Crystal, Space group, System, Method, Remark, Result
amorphous In-Ga oxide (In:Ga = 3:1), -, "In atom (bonded to 5 O at 2.06 to 2.18 Å), defect-free, quenched sample 8", HSE06 on r2SCAN geometries, "such values missed their lab check, which had only other elements; a learned potential made the glass", ¹¹⁵In C_Q 275 MHz
one rhenium atom on free-standing monolayer 1H-MoTe2 with oxygen in place of one tellurium of the upper face, -, -, HSE06+rVV10 on r2SCAN+rVV10 geometries, not checked against measurements; leaving the opening costs more, "through-sheet diffusion barrier from above, starting at the landing site 1.71 eV; ΔE‡ for upward passage through the sheet, relative to the landing site on the lower face 0.15 eV"
"substrate-free ZrO2 film 6 cation layers thick, cut parallel to the (-111) plane of the monoclinic P21/c crystal", -, "bare slab, 2 Gd_Zr + 1 V_O per 44 Å² cell, Gd in the 2nd cation layer", PBEsol on r2SCAN+rVV10 geometries, not checked against measurements; includes a move of the O vacancy to the surface, "E_sol vs. Gd2O3 (bixbyite, consumed) and ZrO2 (monoclinic, released) 0.122 eV per Gd; vacuum-level offset of the doped film minus that of the undoped film (dopant-side face relative to the opposite face) -0.32 eV"
amorphous InZnO_x (In/Zn = 1/5), -, "O atom (bonded to 1 In and 3 Zn; 2.57 Å from the defect) at interstitial H (charge +1; as a hydroxyl; nearest metals Zn at 2.4 Å, Zn at 2.6 Å, Zn at 2.6 Å, Zn at 2.8 Å and Zn at 2.9 Å)", r²SCAN, "not checked against measurements; a learned potential made the glass; includes a lasting rearrangement of the glass; without the cell's charged background, about 0.2 eV higher per unit of positive charge; with the core hole its sign may differ", initial-state O 1s core-level shift (CLS) from the mean O binding energy in the defect-free film 0.03 eV; initial-state O 1s core-level binding energy shift relative to the same atom in the defect-free structure -0.10 eV
"RuCl2(CO)2 + SiH2Cl2 → Ru(SiH2Cl)Cl3(CO)2 (gas phase, oxidative addition)", -, -, ωB97X-D3(BJ) (ωB97X-V for some structures), "a species has a lower, rearranged form; a species is a high-lying triplet, not what would really form", "ΔSr(T = 298 K, P = 1 bar) -135.2 J/(mol K); zero-point vibrational energy contribution to the heat of reaction -4.2 kJ/mol"
Zn2SnO4, P4122, Gd on Sn's site, DD-RSH-CAM, -, "nearest-neighbour distance dNN of Gd (neighbour: O), charge +1 2.19 Å; gadolinium displacement from the lattice site in the +1 charge state 0.27 Å; nearest-neighbour distance dNN of Gd (neighbour: O), charge 0 2.17 Å; gadolinium displacement from the lattice site in the 0 charge state 0.11 Å; nearest-neighbour distance dNN of Gd (neighbour: O), charge -1 2.19 Å; gadolinium displacement from the lattice site in the -1 charge state 0.14 Å"
Se-doped 2H-MoS2 (P63/mmc) with 1% of S sites substituted (3.7×10²⁰ cm⁻³), -, "layered bulk, neutral dopants in a periodic supercell, undoped r2SCAN+rVV10 lattice parameters, without SOC", TASK on r2SCAN+rVV10 geometries, the same calculation in HSE06 missed its lab check; other states lie between the host-like edges; the band edge that is followed isn't the host's outermost in this method, calculated doping-induced band gap change between the host-like band edges -0.004 eV
HfZrO4, Pc, "La on Zr's site next to Y on Zr's site, polar orthorhombic phase, Hf and Zr in alternate (001) planes, charge -1, spin 1/2, about C1 symmetry, nucleus: O with 1 Zr at 2.12 Å, 2 Hf at 2.13 to 2.24 Å and 1 La at 2.44 Å, 4.64 Å from the atom with the most spin", PBEsol on HSE06 geometries, this charge is never the stable one, ¹⁷O A_iso -2.75 MHz; anisotropic ¹⁷O hyperfine coupling constant b (A∥ = a + 2b) -4.98 MHz; ¹⁷O quadrupole coupling constant -1.34 MHz; net spin within the atom's Voronoi cell 0.031 electrons
interstitial O near the interfaces of the Hf0.5Zr0.5O2/SiO2/Si(001) structure, -, "3.2 Å into the amorphous Hf0.5Zr0.5O2 from interface 3, the second interface of SiO2 with Hf0.5Zr0.5O2, bonded to 1 Hf + 2 Zr at charge -2, Fermi level at the VBM of Si, against O2 molecules", r²SCAN, one site in one model; not converged with the cell's size; not checked against measurements, formation energy for a defect charge of -2 -3.48 eV
lone Zr ad-atom on Mo(211), -, -, RPBE, the same calculation in r2SCAN+rVV10 missed its lab check on metal adatoms, "E_ads (vs. isolated atom, negative = bound) -6.057 eV"
(110) MgF2 surface, -, "ligand transfer F* + TiCl4 → Cl* + TiFCl3, which hands Cl to a top Mg atom (originally bonded to 5 F), lateral cell area of 1.58 nm²", ωB97M-V//r2SCAN+rVV10, r2SCAN+rVV10 missed its lab check on barriers; no saddle was found; the ligand ends on another atom, activation barrier relative to the adsorbed state 1.54 eV
amorphous 1:4:1 indium-gallium-zinc oxide, -, "O atom (bonded to 1 In and 2 Ga; 1.92 Å from the defect) at an O vacancy with one H 2.5 Å away (charge +1; as H on metal; the missing O was bonded to 3 Ga; the metals nearest to the vacant site are Ga at 1.8 Å, Ga at 2.2 Å, Ga at 2.3 Å, Zn at 2.8 Å and Ga at 3.1 Å)", r²SCAN, such values missed their lab check; a learned potential made the glass, electric quadrupole coupling constant C_Q of the O-17 nucleus 5.69 MHz; EFG asymmetry parameter η 0.56
conversion of adsorbed CH3C(CH2)(CH3)NH2 and adsorbed oxygen into adsorbed CH3C(CH)(CH3)NH2 and adsorbed OH on W(110), -, -, rev-vdW-DF2, not checked against measurements, "energy change of the surface reaction, each species adsorbed on its own 0.55 eV"
Si(100)-(2×1) with a monolayer of hydrogen (one H on every dimerized Si), -, "reaction Si-H* + AlEt3 → Si-Et* + AlHEt2 (ligand's swap with surface hydrogen), periodic cell with a 1.18 nm² cross section", HSE06-D3(BJ)//r2SCAN+rVV10, "its k-points omit Γ, so the gap may be too wide", energy of the slab's lowest unoccupied state relative to the vacuum level after reaction and removal of any gas-phase product -3.18 eV
amorphous phase of GeSe, -, "reaction Ge-Ge + CH3OH → Ge-OCH3 + H-Ge of one molecule with one Ge-Ge bond, averaged over 3 representative bonds", r2SCAN on r2SCAN+rVV10 geometries, "barely checked against measurements; a learned potential made the glass; probably about 0.2 eV too low, to judge by coupled cluster on molecules; many such bonds gave no path; at some sites the attacked bond doesn't fully break", ETS − E(lowest state of the molecule beside the bond) 2.02 eV
amorphous InGaZnO4 surface model (OH coverage = 6.9 nm⁻²), -, "band of the O-H stretch of weakly hydrogen-bonded OH bonded to In and Zn (one mode per cell) at the reacting site after the step O-H* + O-SiH2(NHtBu)* → (O)2SiH2* + tBuNH2 (earlier: SiH2(NHtBu)2 binds at O-H and loses NHtBu as tBuNH2), lateral cell size 1.2 nm²", rev-vdW-DF2, "not checked against measurements; one small patch, and a learned potential made the glass; the product may have lower forms", per-cell infrared absorption intensity for light polarized normal to the surface 7.2 km/mol